With r²SCAN, we obtain for orthorhombic LaBSe₃ in Pna2₁, orthorhombic a longitudinal piezoelectric e constant maximised over direction of 0.28 C/m², a largest longitudinal piezoelectric charge coefficient of 5.6 pC/N, a largest piezoelectric shear constant d of 10.2 pC/N, a magnitude of d_h of 2.3 pC/N, a max. longitudinal piezo voltage constant g of 45.1 mV m/N and a max. coupling kt² of 0.9 %. With r²SCAN+rVV10 and r²SCAN, we obtain for P2TeS6 in R3 a longitudinal piezoelectric e constant maximised over direction of 1.01 C/m², a largest longitudinal piezoelectric charge coefficient of 50.5 pC/N, a largest piezoelectric shear constant d of 118 pC/N, a magnitude of d_h of 2.2 pC/N, a max. longitudinal piezo voltage constant g of 139 mV m/N and a max. coupling kt² of 5.9 %. With r²SCAN+U and HSE06, we obtain for Ba4SrMn2O9 in P321 a longitudinal piezoelectric e constant maximised over direction of 0.15 C/m², a largest longitudinal piezoelectric charge coefficient of 1.8 pC/N, a largest piezoelectric shear constant d of 3.5 pC/N, a magnitude of d_h of 0.0 pC/N, a max. longitudinal piezo voltage constant g of 13.0 mV m/N and a max. coupling kt² of 0.1 %. Calculations on SrMg2Al2N4 in Cm with r²SCAN yield a longitudinal piezoelectric e constant maximised over direction of 0.62 C/m², a largest longitudinal piezoelectric charge coefficient of 4.0 pC/N, a largest piezoelectric shear constant d of 8.6 pC/N, a magnitude of d_h of 1.0 pC/N, a max. longitudinal piezo voltage constant g of 29.5 mV m/N and a max. coupling kt² of 1.1 %. Calculations on hexagonal Al₅C₃N in P6₃mc, hexagonal with r²SCAN yield a longitudinal piezoelectric e constant maximised over direction of 0.49 C/m², a largest longitudinal piezoelectric charge coefficient of 1.3 pC/N, a largest piezoelectric shear constant d of 1.3 pC/N, a magnitude of d_h of 0.7 pC/N, a max. longitudinal piezo voltage constant g of 10.4 mV m/N and a max. coupling kt² of 0.5 %. With r²SCAN, we obtain for orthorhombic Ga₃Al₂P₃S₃ in Pmm2, orthorhombic a longitudinal piezoelectric e constant maximised over direction of 0.17 C/m², a largest longitudinal piezoelectric charge coefficient of 2.4 pC/N, a largest piezoelectric shear constant d of 6.3 pC/N, a magnitude of d_h of 0.0 pC/N, a max. longitudinal piezo voltage constant g of 31.0 mV m/N and a max. coupling kt² of 0.3 %. With r²SCAN+U and HSE06, we obtain for triclinic Lu₂V₂O₇ in P1, triclinic a longitudinal piezoelectric e constant maximised over direction of 1.05 C/m², a largest longitudinal piezoelectric charge coefficient of 9.7 pC/N, a largest piezoelectric shear constant d of 19.3 pC/N, a magnitude of d_h of 1.2 pC/N, a max. longitudinal piezo voltage constant g of 25.2 mV m/N and a max. coupling kt² of 1.3 %. Calculations on orthorhombic Zn₂InTaN₄ in Pmn2₁, orthorhombic with r²SCAN yield a longitudinal piezoelectric e constant maximised over direction of 0.84 C/m², a largest longitudinal piezoelectric charge coefficient of 5.6 pC/N, a largest piezoelectric shear constant d of 7.6 pC/N, a magnitude of d_h of 0.5 pC/N, a max. longitudinal piezo voltage constant g of 46.1 mV m/N and a max. coupling kt² of 2.4 %. With r²SCAN+U and HSE06, we obtain for monoclinic MnScF₇ in P2₁, monoclinic a longitudinal piezoelectric e constant maximised over direction of 0.12 C/m², a largest longitudinal piezoelectric charge coefficient of 0.6 pC/N, a largest piezoelectric shear constant d of 2.3 pC/N, a magnitude of d_h of 0.7 pC/N, a max. longitudinal piezo voltage constant g of 7.0 mV m/N and a max. coupling kt² of 0.3 %. Calculations on tetragonal ordered Mg₀.₄Cd₀.₆Se in I4̄m2, tetragonal with r²SCAN+rVV10 and r²SCAN yield a longitudinal piezoelectric e constant maximised over direction of 0.27 C/m², a largest longitudinal piezoelectric charge coefficient of 5.9 pC/N, a largest piezoelectric shear constant d of 10.8 pC/N, a magnitude of d_h of 0.0 pC/N, a max. longitudinal piezo voltage constant g of 76.9 mV m/N and a max. coupling kt² of 1.1 %. With r²SCAN, we obtain for Sb5O6(PO4) in P212121 a longitudinal piezoelectric e constant maximised over direction of 0.15 C/m², a largest longitudinal piezoelectric charge coefficient of 4.4 pC/N, a largest piezoelectric shear constant d of 20.1 pC/N, a magnitude of d_h of 0.0 pC/N, a max. longitudinal piezo voltage constant g of 24.5 mV m/N and a max. coupling kt² of 0.2 %. With r²SCAN+U+rVV10 and HSE06, we obtain for Fe(CO3)(O2) in P1 a longitudinal piezoelectric e constant maximised over direction of 0.92 C/m², a largest longitudinal piezoelectric charge coefficient of 15.6 pC/N, a largest piezoelectric shear constant d of 41.2 pC/N, a magnitude of d_h of 4.5 pC/N, a max. longitudinal piezo voltage constant g of 172 mV m/N and a max. coupling kt² of 6.5 %. Calculations on rhombohedral ZnIn₂S₄ (zinc thioindate) in R3m, rhombohedral with r²SCAN+rVV10 and r²SCAN yield a longitudinal piezoelectric e constant maximised over direction of 1.08 C/m², a largest longitudinal piezoelectric charge coefficient of 17.7 pC/N, a largest piezoelectric shear constant d of 14.4 pC/N, a magnitude of d_h of 15.4 pC/N, a max. longitudinal piezo voltage constant g of 141 mV m/N and a max. coupling kt² of 14.3 %. With r²SCAN+rVV10 and r²SCAN, we obtain for Ba2ScAlS5 in Cmc21 a longitudinal piezoelectric e constant maximised over direction of 0.11 C/m², a largest longitudinal piezoelectric charge coefficient of 6.1 pC/N, a largest piezoelectric shear constant d of 11.5 pC/N, a magnitude of d_h of 1.4 pC/N, a max. longitudinal piezo voltage constant g of 55.8 mV m/N and a max. coupling kt² of 0.2 %. Calculations on rhombohedral HgGa₄P₄Se in R3m, rhombohedral with r²SCAN yield a longitudinal piezoelectric e constant maximised over direction of 0.38 C/m², a largest longitudinal piezoelectric charge coefficient of 4.3 pC/N, a largest piezoelectric shear constant d of 10.5 pC/N, a magnitude of d_h of 0.8 pC/N, a max. longitudinal piezo voltage constant g of 34.0 mV m/N and a max. coupling kt² of 0.8 %. Calculations on tetragonal Cu₄ZrSe₄ in I4̄2m, tetragonal with r²SCAN yield a longitudinal piezoelectric e constant maximised over direction of 0.05 C/m², a largest longitudinal piezoelectric charge coefficient of 0.6 pC/N, a largest piezoelectric shear constant d of 2.5 pC/N, a magnitude of d_h of 0.0 pC/N, a max. longitudinal piezo voltage constant g of 7.2 mV m/N and a max. coupling kt² of 0.0 %. With r²SCAN and PBEsol, we obtain for monoclinic Gd₄Al₄O₁₁ in Pm, monoclinic a longitudinal piezoelectric e constant maximised over direction of 0.40 C/m², a largest longitudinal piezoelectric charge coefficient of 1.5 pC/N, a largest piezoelectric shear constant d of 3.7 pC/N, a magnitude of d_h of 1.5 pC/N, a max. longitudinal piezo voltage constant g of 6.6 mV m/N and a max. coupling kt² of 0.2 %. Calculations on orthorhombic Bi₂TiO₅ in Cmc2₁, orthorhombic with r²SCAN yield a longitudinal piezoelectric e constant maximised over direction of 2.12 C/m², a largest longitudinal piezoelectric charge coefficient of 25.3 pC/N, a largest piezoelectric shear constant d of 22.3 pC/N, a magnitude of d_h of 45.6 pC/N, a max. longitudinal piezo voltage constant g of 59.0 mV m/N and a max. coupling kt² of 13.6 %. With r²SCAN, we obtain for rhombohedral Ba₄Nb₂TeO₁₂ in R3m, rhombohedral a longitudinal piezoelectric e constant maximised over direction of 1.83 C/m², a largest longitudinal piezoelectric charge coefficient of 20.9 pC/N, a largest piezoelectric shear constant d of 40.6 pC/N, a magnitude of d_h of 6.0 pC/N, a max. longitudinal piezo voltage constant g of 68.2 mV m/N and a max. coupling kt² of 7.4 %. Calculations on Gd3OsO7 in Amm2 with r²SCAN and HSE06 yield a longitudinal piezoelectric e constant maximised over direction of 4.69 C/m², a largest longitudinal piezoelectric charge coefficient of 60.1 pC/N, a largest piezoelectric shear constant d of 58.3 pC/N, a magnitude of d_h of 36.9 pC/N, a max. longitudinal piezo voltage constant g of 88.5 mV m/N and a max. coupling kt² of 34.2 %. Calculations on rhombohedral BaSb₂B₂O₇ in R32, rhombohedral with r²SCAN yield a longitudinal piezoelectric e constant maximised over direction of 0.07 C/m², a largest longitudinal piezoelectric charge coefficient of 1.2 pC/N, a largest piezoelectric shear constant d of 11.8 pC/N, a magnitude of d_h of 0.0 pC/N, a max. longitudinal piezo voltage constant g of 9.7 mV m/N and a max. coupling kt² of 0.0 %. Calculations on orthorhombic RuAsP in Pmn2₁, orthorhombic with r²SCAN yield a longitudinal piezoelectric e constant maximised over direction of 0.07 C/m², a largest longitudinal piezoelectric charge coefficient of 0.4 pC/N, a largest piezoelectric shear constant d of 0.8 pC/N, a magnitude of d_h of 0.5 pC/N, a max. longitudinal piezo voltage constant g of 1.6 mV m/N and a max. coupling kt² of 0.0 %. With r²SCAN, we obtain for rhombohedral CsIO₃ (caesium iodate) in R3m, rhombohedral a longitudinal piezoelectric e constant maximised over direction of 0.72 C/m², a largest longitudinal piezoelectric charge coefficient of 24.3 pC/N, a largest piezoelectric shear constant d of 44.0 pC/N, a magnitude of d_h of 19.8 pC/N, a max. longitudinal piezo voltage constant g of 332 mV m/N and a max. coupling kt² of 20.7 %. Calculations on Ca2VO4 in I-42d with r²SCAN+U and HSE06 yield a longitudinal piezoelectric e constant maximised over direction of 0.12 C/m², a largest longitudinal piezoelectric charge coefficient of 2.6 pC/N, a largest piezoelectric shear constant d of 16.3 pC/N, a magnitude of d_h of 0.0 pC/N, a max. longitudinal piezo voltage constant g of 31.8 mV m/N and a max. coupling kt² of 0.1 %.